CaSiAs$_{2}$ in I$\bar{4}$2d
functional: DFT (PBEsol)
mean atomic volume: 23.4 A^3/atom